[DFT-r2SCAN] La1 Pd1 Sn3 in Cmmm: D(EF) = 0.28 per eV per atom
[DFT-r2SCAN] Al1 Ga1 Pd2 Sr1 in P4/nmm: D(EF) = 0.57 per eV per atom
[DFT-r2SCAN] Ge1 Hf4 P1 in P4/mcc: D(EF) = 0.32 per eV per atom
[DFT-r2SCAN] Pd2 Rh1 Sn4 in C2/m: D(EF) = 0.33 per eV per atom
[DFT-r2SCAN] Ir1 La1 P1 Rh1 Sn1 in P4/nmm: D(EF) = 0.38 per eV per atom
[DFT-r2SCAN] ScHfSi4 in Amm2: D(EF) = 0.25 per eV per atom
[DFT-r2SCAN] Ta2Nb5Au in I4/mmm: D(EF) = 0.82 per eV per atom
[r2SCAN+rVV10] Ba1 Ca1 Ga1 Rh1 in R3m: D(EF) = 0.68 per eV per atom
[r2SCAN+rVV10] Fe1 Nb1 Se3 in P21/m: D(EF) = 0.15 per eV per atom
[DFT-r2SCAN] In3 Ni2 Sc3 in P-62m: D(EF) = 0.55 per eV per atom
[DFT-r2SCAN] Ga2 In7 Sr3 in Cmmm: D(EF) = 0.42 per eV per atom
[r2SCAN+rVV10] Ca1 Se8 Y6 in Fm-3m: D(EF) = 0.24 per eV per atom
[DFT-r2SCAN] In2 Ni8 Sb1 in C2/m: D(EF) = 0.82 per eV per atom
[DFT-r2SCAN] Ca2TiRh5Si2 in P4/mbm: D(EF) = 0.30 per eV per atom
[DFT-r2SCAN] Fe2 Ir4 Rh3 in C2/m: D(EF) = 0.91 per eV per atom
[DFT-r2SCAN] Al9 Cu2 Y3 in Immm: D(EF) = 0.26 per eV per atom
[DFT-r2SCAN] La1 Pd1 Sn5 in P4/mmm: D(EF) = 0.53 per eV per atom
[DFT-r2SCAN] Ag1 Si3 Sr2 in Fddd: D(EF) = 0.18 per eV per atom
[DFT-r2SCAN] Mg3 Pt2 Sc3 in P-62m: D(EF) = 0.64 per eV per atom
[DFT-r2SCAN] HfCu12 in I4/mmm: D(EF) = 0.37 per eV per atom
[DFT-r2SCAN] Ca2 Ga3 Rh1 in P63/mmc: D(EF) = 0.40 per eV per atom
[DFT-r2SCAN] In1 Sc5 Si2 in I4/mcm: D(EF) = 0.68 per eV per atom
[DFT-r2SCAN] La2IrZn16 in R3m: D(EF) = 0.42 per eV per atom
[DFT-r2SCAN] Al3 Ir1 Ni1 Pt1 Zr3 in P-6: D(EF) = 0.38 per eV per atom